DFT results

We ran DFT-HSE06 on C_Si near the SiO2/4H-SiC heterointerface, model 3 with both polar faces (1.6 Å from the SiO2/4H-SiC(000-1) interface (C face, interface 2), on the SiC side, site bonded to 4 C) (remark: one site in one model; a metastable level; this method missed its lab check) and found that its vertical transition level for charge +1 to 0 above the VBM of 4H-SiC is 0.83 eV, its lattice relaxation energy following the vertical +1 → 0 transition is 0.69 eV and its configuration coordinate displacement ΔQ for the +1/0 transition is 1.0 amu^½ Å.